Computed values

At the HSE06 hybrid DFT level, Pd6PbSb (space group P4/mmm, No. 123) shows a calculated band gap of 0.0 eV.